Computed values

According to DFT (PBEsol), Cd2Sn2SSe3 (Pmm2) has an average volume per atom of 23.8 Å³/atom.